Calculated properties

compound & space group & theory & remark & result \\
\hline
ZrSe2O6 & P-3m1 & r2SCAN+rVV10 & - & hole mass (in the ab plane) 1.7 m_e; hole mass (along c) 6.0 m_e \\
MgRuSn & Imma & DFT (r2SCAN) & - & mean interband ε2 from 800 to 2500 nm 20 \\
C14H8O3 & P21212 & hybrid DFT (HSE06) & - & calculated least direct gap 3.99 eV; calculated band gap with spin-orbit coupling 3.87 eV \\
Zr6Ba2BCl17 & I4/m & r2SCAN+rVV10 & - & gap slope with pressure 5.1 meV/GPa; calculated gap slope with log volume -0.13 eV; calculated least direct gap slope with log volume 0.35 eV; hydrostatic bulk modulus 24.7 GPa \\
Yb2Te4SO14 & P-1 & hybrid DFT (HSE06) & - & calculated band gap 3.8 eV \\
LaCu6Ge2 & P4/mmm & DFT (r2SCAN) & metallic, and in good metals electrons carry most of the heat & bulk over shear modulus 2.20; longitudinal sound speed 4.75 km/s; transverse sound speed 2.53 km/s; mean sound speed 2.82 km/s; Debye temperature 339 K; minimum lattice thermal conductivity 0.89 W/(m K) \\
Ga12NiHo4 & Im-3m & DFT (r2SCAN) & - & colour CIELAB (L*) 85; colour CIELAB (a*) -1; colour CIELAB (b*) 0.00; colour CIELAB (C*) 1 \\
VNbMnO6 & Cm & r2SCAN+U & - & nearest neighbours (V–O) 1.66 Å; nearest neighbours (Nb–O) 1.82 Å; nearest neighbours (Mn–O) 2.07 Å \\
RaPb4Se5 & Immm & r2SCAN+rVV10 & - & calculated band gap 1.3 eV \\
Zn3Cu2Hf & P6/mmm & DFT (r2SCAN) & - & plasma frequency 4.79 eV; rms Fermi velocity 6.53 ×10⁵ m/s; resistivity times mean free path 14.7 ×10⁻¹⁶ Ω m²; lowest plasma frequency 4.22 eV; highest plasma frequency 5.75 eV; resistivity times mean free path along best axis 10.8 ×10⁻¹⁶ Ω m² \\
Ir2SrBaSi2 & P4mm & r2SCAN+rVV10 & - & resistivity times mean free path along worst axis 30.4 ×10⁻¹⁶ Ω m² \\
Cs3Cd2Br2Cl5 & I4/mmm & r2SCAN+rVV10 & - & calculated band gap 3.0 eV \\
Ca3RbCs4Br12 & Im-3m & r2SCAN+rVV10 & - & mean Bader charge (Cs) 0.89 e; mean Bader charge (Rb) 0.80 e; mean Bader charge (Ca) 1.55 e; mean Bader charge (Br) -0.75 e \\
SnGa3Zn4Ca2 & P-4m2 & DFT (r2SCAN) & - & calculated band gap with spin-orbit coupling 0.00 eV \\
LaKGeSe4 & P21 & r2SCAN+rVV10 & - & volume 29 Å³/atom \\
Zn3Sc2Ge3 & Pmmm & DFT (r2SCAN) & - & electrons per atom (filled shells, Sc 3d) 2.3; band centre from the Fermi level (filled shells, Sc 3d) -2.40 eV; electrons per atom (filled shells, Zn 3d) 10; band centre from the Fermi level (filled shells, Zn 3d) -7.74 eV; electrons per atom (filled shells, Ge 4s) 1.6; band centre from the Fermi level (filled shells, Ge 4s) -8.80 eV \\